Simulation summary

formula & symmetry & system & method & remark & result \\
\hline
free-standing (111) slab of polar orthorhombic (Pca21) ZrO$_2$ with 5 cation layers & - & polar axis [001], F-substituted surfaces, 2 O per 46 Å² on each face exchanged for 2 F apiece & r²SCAN+rVV10 & not checked against measurements; it may have no barrier to the lower form; only metastable & polar displacement in the film's middle as a share of the bulk's (along the bulk's direction) 63 %; polar displacement of the cations relative to the anions in the film's middle (in-plane magnitude) 0.185 Å; polar displacement of the cations relative to the anions in the film's middle (toward the positive face) 0.056 Å \\
aqueous [Hf(C$_6$H$_4$O$_2$)(OH)$_4$]²⁻ ion & - & octahedral, singlet, ligand bound by 2 phenolic O; ligand, in any protonation state: catecholate & B3LYP-D4/C-PCM with no outer waters & - & highest harmonic wavenumber 3835 cm-1 \\
amorphous mixed oxide of indium, gallium and zinc in the atomic proportions 3:1:2 & - & Ga atom (with a share of the trapped electrons; neighbours O at 1.88, 1.89 and 1.94 Å; nearest metal Zn at 2.75 Å; 1.46 Å from the defect) at an O vacancy (charge 0; the missing O was bonded to 2 In, 1 Ga and 1 Zn; nearest metals Ga at 1.5 Å, In at 1.9 Å, Zn at 2.0 Å, In at 2.6 Å and Ga at 3.0 Å) & r2SCAN & such values missed their lab check; a learned potential made the glass & quadrupole coupling C_Q of ⁷¹Ga 10.8 MHz; field-gradient asymmetry η 0.87 \\
CH$_2$C(O)CHC(CH$_2$)O_ad → CH$_2$CCHC(CH$_2$)O_ad + O_ad on PtSi (011) (Si-terminated, axes b < a < c) & - & - & harmonic transition-state theory on r²SCAN+rVV10//rev-vdW-DF2 & the same calculation in rev-vdW-DF2 missed its lab check on barriers; the barrier may be too low, as DFT didn't follow the whole path & log10 of the forward rate constant in s⁻¹ (200 °C) -2.8; log10 of the forward rate constant in s⁻¹ (300 °C) 0.3; log10 of the forward rate constant in s⁻¹ (400 °C) 2.5 \\
Zn-doped m-Hf$_{0.5}$Zr$_{0.5}$O$_2$ (P21/c), 6.25 cat% Zn, with 3.12% compensating O vacancies & - & unstressed, disorder represented by a single Hf$_{15}$Zr$_{15}$Zn$_2$O$_{62}$ quasirandom cell & r²SCAN+rVV10 & not checked against measurements & shortest edge of the pseudocubic cell 5.120 Å; middle edge of the pseudocubic cell 5.185 Å; longest edge of the pseudocubic cell 5.279 Å \\
gaseous Rh(CO)(PF3) & - & name: carbonyl(trifluorophosphine)rhodium & B2GP-PLYP-D3(BJ)//ωB97X-D3(BJ) & not checked against measurements & vertical ionization energy 8.47 eV; adiabatic ionization energy 7.73 eV; vertical electron affinity 2.01 eV; adiabatic electron affinity 2.67 eV; anion vertical detachment energy 3.30 eV \\
amorphous indium zinc oxide with an atomic In:Zn ratio of 1:5 & - & Zn atom (bonded to 4 O; 3.13 Å from the defect) at an O vacancy holding one H (charge +1; as H on metal; the missing O was bonded to 4 Zn; nearest metals Zn at 1.9 Å, Zn at 2.0 Å, Zn at 2.0 Å, Zn at 2.8 Å and Zn at 3.1 Å) & HSE06 on r²SCAN geometries & such values missed their lab check; a learned potential made the glass & quadrupole coupling C_Q of ⁶⁷Zn 12.9 MHz \\
bare TiN(100) & - & reaction MoCl5 → MoCl4* + Cl* at a full inhibitor layer of butyltrihydroxysilane (bound by Si(nBu)(OH)3 → SiC4H11O3* + ½ H2; 5.6 per nm²), 1.78 nm² cell, gas at 10 Pa & transition-state theory on optB88-vdW//r²SCAN+rVV10 & not checked against measurements; a surface atom is drawn up, over an unknown barrier; from a constrained structure, not a true saddle; its electronic state is in doubt; the adsorbed precursor is ionized, so this holds only at about one per cell; the final products' energy is unknown; with estimated vibrations & log10 of the net rate per site in s⁻¹, ignoring competing reactions (250 °C) -46.8; log10 of the net rate per site in s⁻¹, ignoring competing reactions (400 °C) -36.9; log10 of the net rate per site in s⁻¹, ignoring competing reactions (550 °C) -30.6 \\
C$_2$H$_6$ adsorbed on F-terminated Si(100)-(2×1) with one F per dimer atom & - & non-dissociative adsorption, θ = 0.85 nm⁻² & r²SCAN+rVV10 & - & shortest nonbonded distance from adsorbate H to surface Si 3.11 Å; largest change in C-H bond length on adsorption 0.006 Å; largest change in C-C bond length on adsorption -0.002 Å \\
N adatom layer on the (110) face of tungsten & - & simulation cell of 1.14 nm² in the surface plane & RPBE//rev-vdW-DF2 & - & mean formation energy per adsorbate (0.9 per nm², against N2(g)) -1.52 eV; mean formation energy per adsorbate (5.3 per nm², against N2(g)) -1.53 eV; mean formation energy per adsorbate (7.0 per nm², against N2(g)) -1.50 eV; mean formation energy per adsorbate (8.8 per nm², against N2(g)) -1.35 eV; mean formation energy per adsorbate (10.5 per nm², against N2(g)) -1.15 eV; mean formation energy per adsorbate (12.3 per nm², against N2(g)) -0.93 eV \\
reaction hfac* + O* → CF3C(O)CC(CF3)O* + OH* on Ir(111) & - & hfac: hexafluoroacetylacetonate & r²SCAN+rVV10//rev-vdW-DF2 & the same calculation in rev-vdW-DF2 missed its lab check & activation barrier from the separately adsorbed reactants 1.37 eV \\
amorphous indium zinc oxide with an atomic In:Zn ratio of 1:2 & - & Zn atom (neighbours O at 1.92, 1.96, 1.96 and 2.07 Å; H at 1.79 Å; nearest metal Zn at 2.93 Å; 1.79 Å from the defect) at interstitial H (charge 0; as H on metal; nearest metals Zn at 1.7 Å, Zn at 1.8 Å, In at 2.3 Å, In at 2.7 Å and Zn at 3.5 Å) & HSE06 on r²SCAN geometries & a learned potential made the glass; the isotropic part lacks core polarization; this form is never the stable one in HSE06 & isotropic ⁶⁷Zn hyperfine coupling -44.4 MHz; principal ⁶⁷Zn hyperfine value (smallest in size) -33.2 MHz; principal ⁶⁷Zn hyperfine value (middle in size) -44.7 MHz; principal ⁶⁷Zn hyperfine value (largest in size) -55.3 MHz \\
amorphous In-Ga-Zn oxide (In:Ga:Zn = 5:1:3) & - & 40 In atoms, defect-free, quenched sample 3 & HSE06 on r²SCAN geometries & such values missed their lab check, which had only other elements; a learned potential made the glass & mean size of the quadrupole coupling C_Q of ¹¹⁵In (over all) 210 MHz; mean size of the quadrupole coupling C_Q of ¹¹⁵In (over the 21 bonded to 5 O) 212 MHz; mean size of the quadrupole coupling C_Q of ¹¹⁵In (over the 18 bonded to 6 O) 203 MHz \\
CHCCHCHC adsorbed on Ru(10-11) & - & - & rev-vdW-DF2 & - & shortest bond from adsorbate C to surface Ru 2.02 Å; longest C-C bond length within the adsorbate 1.46 Å; longest C-H bond length within the adsorbate 1.10 Å \\
clean RuAl(110) surface & - & B atom (bonded to 3 H, and to 2 Ru and Al of the surface) of intact adsorbed BH3, areal coverage of 1.00 per square nanometer & r²SCAN+rVV10 & partly dissociated, with a bond stretched by over 18% & shortest bond length B-H 1.20 Å; longest bond length B-H 1.42 Å; shortest bond length B-Ru (to the surface) 2.15 Å; longest bond length B-Ru (to the surface) 2.16 Å; bond length B-Al (to the surface) 2.42 Å; height above the adsorbate-free surface's top heavy atom 1.6 Å \\
amorphous SiO2 with 4.1 OH per nm², carrying the product of O-H* + Mo(cht)(CO)3 → O-Mo(CO)3(cht·H)* & - & reaction Mo(CO)3(cht·H)* + H2 → Mo(CO)2(cht·H)(H2)* + CO, lateral cell area 1.45 nm², under 10 Pa of gas & transition-state theory on rev-vdW-DF2//r²SCAN+rVV10 & not checked against measurements; from a constrained structure, not a true saddle; one patch of a glass that a learned potential made; the slab has a lower form; with estimated vibrations & log10 of the net rate per site in s⁻¹, ignoring competing reactions (150 °C) -12.4; log10 of the net rate per site in s⁻¹, ignoring competing reactions (250 °C) -9.6; log10 of the net rate per site in s⁻¹, ignoring competing reactions (350 °C) -7.7; log10 of the net rate per site in s⁻¹, ignoring competing reactions (450 °C) -6.3 \\
bare C54-phase TiSi$_2$(001) & - & O atom (in CO; bonded to C) of reacted CoCp(CO)2 (split into C5H5Co (on Si and Ti), CO (on Ti) and CO (on Si and Ti)), areal coverage of 0.64 per square nanometer & PBEsol ΔSCF on r²SCAN+rVV10 geometries & not checked against measurements; the thin slab distorts; the surface is metastable, as it has a lower form; other products may be lower & core-level O 1s binding-energy shift (relative to O bonded to C in gaseous CoCp(CO)2, after adding the adsorbate-free surface's work function) -3.02 eV \\
clean AlN(10$\bar{1}$0) surface & - & etch step (*Cl)2(*N)AlCl → the surface without it + AlCl3(g) (AlCl3 leaving; once the site has reacted with 3 Cl2), lateral cell area of 0.93 nm² & r²SCAN+rVV10 & - & zero-point correction to the reaction energy (to the separated products) -0.01 eV \\
Ta(NH)F(ads) → TaNF(ads) + H(ads) on ε-TaN(10$\bar{1}$1) (N termination) & - & - & harmonic transition-state theory on optB88-vdW//rev-vdW-DF2 & the same calculation in rev-vdW-DF2 missed its lab check on barriers & log10 of the forward rate constant in s⁻¹ (200 °C) 5.6; log10 of the forward rate constant in s⁻¹ (300 °C) 6.9; log10 of the forward rate constant in s⁻¹ (400 °C) 7.8; log10 of the backward rate constant in s⁻¹ (300 °C, per site at unit coverages) 0.0 \\
amorphous InGaZnO4 of low density (4.75 g/cm³) & - & Ga atom (with a share of the trapped electrons; neighbours O at 1.85, 1.88 and 2.02 Å; nearest metal In at 2.88 Å; 1.4 Å from the defect) at an O vacancy (charge 0; the missing O was bonded to 2 In and 1 Ga; nearest metals Ga at 1.4 Å, In at 1.7 Å, In at 2.3 Å, Ga at 3.3 Å and Zn at 3.8 Å) & r²SCAN ΔSCF & not checked against measurements; a learned potential made the glass & core-level Ga 2p binding-energy shift (relative to its element's mean in the defect-free film) -0.27 eV \\
4H-SiC & P63mc & interstitial Au, in its lowest form at each charge & DD-r²SCAN & not checked against measurements & relaxation volume (charge +2, Fermi level at the valence band top) 17.2 Å³; relaxation volume (charge +2, Fermi level at the conduction band bottom) 18.2 Å³; slope of the formation energy with tensile biaxial strain in the (001) plane (charge +2, Fermi level at the valence band top) -497 meV/%; slope of the formation energy with tensile strain under uniaxial stress along [100] (charge +2, Fermi level at the valence band top, minimum over orientations) -217 meV/%; slope of the formation energy with tensile strain under uniaxial stress along [100] (charge +2, Fermi level at the valence band top, maximum over orientations) -189 meV/% \\
fluorite-type CoSi$_2$ & - & vacancy-mediated aluminum diffusion on the cobalt sublattice, path: the lowest for long-range travel & r2SCAN & not checked against measurements & migration barrier 3.00 eV \\
single Mo adatom on the Ta(110) surface alloy with 25 at.% Sn in the outermost layer & - & - & transition-state theory on r²SCAN+rVV10 & not checked against measurements; the added element's arrangement is assumed & rate per path of hopping in the easiest direction (25 °C) 8.1e-13 s⁻¹; rate per path of hopping in the easiest direction (100 °C) 8.7e-08 s⁻¹; rate per path of hopping in the easiest direction (250 °C) 0.047 s⁻¹; rate per path of hopping in the easiest direction (400 °C) 72 s⁻¹ \\
bimolecular gas-phase abstraction step H + Al(CH$_3$)$_2$Cl → Al(CH$_3$)$_2$ + HCl & - & - & transition-state theory with Eckart tunneling on PW6B95-D3(BJ)//ωB97X-D3(BJ) & - & log10 of the rate constant in cm³ molecule⁻¹ s⁻¹ (100 °C, high-pressure limit) -20.5; log10 of the rate constant in cm³ molecule⁻¹ s⁻¹ (200 °C, high-pressure limit) -18.4; log10 of the rate constant in cm³ molecule⁻¹ s⁻¹ (300 °C, high-pressure limit) -17.0; log10 of the rate constant in cm³ molecule⁻¹ s⁻¹ (400 °C, high-pressure limit) -16.1 \\
clean Si(001) 2×1 & - & reaction H2O(g) → OH* + H* (dissociative adsorption; OH goes to the Si atom and H to the Ge atom) at neighbouring atoms of two dimers in one row (bare Si and bare Ge), 2.36 nm² slab cell & RPBE//r²SCAN+rVV10 & r2SCAN+rVV10 missed its lab check on barriers; the adsorbed state is at another site; the path was followed in a higher electronic state & activation barrier (from the adsorbed state) 0.57 eV \\
solid Fe(C7H7O)2 (C7H7O has SMILES CC([O-])=C1C=CC=C1) & - & P21/c phase, molecular solid, 4 formula units in each primitive cell & r²SCAN-D4//rev-vdW-DF2 & the same calculation in rev-vdW-DF2 missed its lab check on differences between like compounds; melting and decomposition are ignored; this method overstates metal-organics' vapor pressures, on average over tenfold & log10 of the vapor pressure in Pa (25 °C) -3.3; log10 of the vapor pressure in Pa (125 °C) 1.8; log10 of the vapor pressure in Pa (175 °C) 3.5; log10 of the vapor pressure in Pa (225 °C) 4.8; sublimation temperature at a vapor pressure of 1 Torr 407 K \\
gaseous tert-butylhydrazine (tBuNHNH2) & - & C atom (bonded to N and 3 C), free gas-phase molecule & r²SCAN ΔSCF on r²SCAN+rVV10 geometries & - & core-level C 1s binding energy (from the vacuum level, calibrated to one measured line) 291.23 eV; core-level C 1s binding-energy shift (relative to C bonded to 4 H in gaseous CH4) 0.39 eV; initial-state part of the C 1s shift (relative to C bonded to 4 H in gaseous CH4) 1.45 eV; final-state (screening) part of the C 1s shift (relative to C bonded to 4 H in gaseous CH4) -1.06 eV \\
free pair of neutral sodium and sulfur atoms & - & lowest-lying state found, classical elastic scattering, repulsive part of the interaction, S initially at rest, vs. Na lab kinetic energy & scalar-relativistic r²SCAN & not checked against measurements & nuclear stopping cross section (at 172 eV) 205 eV Å²; nuclear stopping cross section (at 515 eV) 340 eV Å²; nuclear stopping cross section (at 1717 eV) 519 eV Å²; nuclear stopping cross section (at 5151 eV) 615 eV Å² \\
decomposition of adsorbed CHNH to adsorbed CH and adsorbed NH on Co/Si-terminated CoSi(100) & - & - & harmonic transition-state theory on optB88-vdW//rev-vdW-DF2 & the same calculation in rev-vdW-DF2 missed its lab check on barriers & log10 of the forward rate constant in s⁻¹ (200 °C) -0.6; log10 of the forward rate constant in s⁻¹ (300 °C) 1.7; log10 of the forward rate constant in s⁻¹ (400 °C) 3.4; log10 of the backward rate constant in s⁻¹ (300 °C, per site at unit coverages) 1.2 \\
Ga in place of Al at the 180° domain wall on (21-30) in wurtzite AlN & - & an IDB* with a kink every 2½ cells, whose step moves those kinks, charge 0, one defect per 82 Å² of wall & r²SCAN on r²SCAN+rVV10 geometries & not checked against measurements & binding energy to the wall (positive if they attract) 0.002 eV; size of its energy difference between the two domains 0.000 eV \\
gaseous SiH3Ph & - & name: phenylsilane & CCSD(T)//ωB97X-D3(BJ) & not checked against measurements & vertical ionization energy 9.38 eV; adiabatic ionization energy 9.11 eV \\
gaseous [Al(NMe2)3]2 & - & name: tris(dimethylamido)aluminium dimer & B2GP-PLYP-D3(BJ)//ωB97X-D3(BJ) & not checked against measurements & adiabatic ionization energy (the cation is rearranged) 6.63 eV \\